First-principles data

Ni at the Σ9 (114)[1-10] symmetric tilt grain boundary in fcc Rh, substituting for Rh 0.7 Å from the boundary plane, one solute atom per 1.23 nm² by r2SCAN (remark: this method missed its lab check) => E_seg relative to a substitutional site in bulk Rh (negative if bound) -0.16 eV